Task: estimate the GGA-PBEsol result for Y4AsP2Te (Cmmm).
Answer: V/N 23.9 Å³ per atom

Task: estimate the GGA-PBEsol result for MgCdSeTe (Cc).
Answer: m_e* 0.13 mₑ